DFT results

According to DFT-PBEsol, rock-salt barium monoxide has a (∂E_g/∂T)_V at T ≈ 300 K (fixed cell) of 0.041 meV/K, an optical dielectric constant ε_∞ (PBEsol) of 4.2 and a mean energy of the infrared-active phonon modes at the PBEsol level of 48 meV. Experiment gives BaO (Fm-3m) an electronic permittivity of 4 (298 K).
At the DFT-PBEsol level, cubic rubidium magnesium fluoride shows a (∂E_g/∂T)_V at T ≈ 300 K (fixed cell) of -1.310 meV/K, an optical dielectric constant ε_∞ (PBEsol) of 2.3, a static dielectric permittivity ε_s from the PBEsol functional of 6.3 and a mean energy of the infrared-active phonon modes at the PBEsol level of 51 meV.
According to DFT-PBEsol, Tl3OI [P6_3/mmc, #194] has a (∂E_g/∂T)_V at T ≈ 300 K (fixed cell) of -0.207 meV/K, an optical dielectric constant ε_∞ (PBEsol) of 9.3, a static dielectric permittivity ε_s from the PBEsol functional of 29.7 and a mean energy of the infrared-active phonon modes at the PBEsol level of 18 meV.
According to DFT-PBEsol, strontium iodide [P-3m1, #164] has a (∂E_g/∂T)_V at T ≈ 300 K (fixed cell) of -0.544 meV/K, an optical dielectric constant ε_∞ (PBEsol) of 3.6, a static dielectric permittivity ε_s from the PBEsol functional of 5.8 and a mean energy of the infrared-active phonon modes at the PBEsol level of 18 meV.
At the DFT-PBEsol level, CsCl-type cesium iodide [Pm-3m, #221] shows a (∂E_g/∂T)_V at T ≈ 300 K (fixed cell) of -1.137 meV/K, an optical dielectric constant ε_∞ (PBEsol) of 3.3, a static dielectric permittivity ε_s from the PBEsol functional of 7.1 and a mean energy of the infrared-active phonon modes at the PBEsol level of 10 meV. In the lab, CsI (Pm-3m) shows an electronic permittivity of 3.02 (290 K) and a static permittivity of 6.59.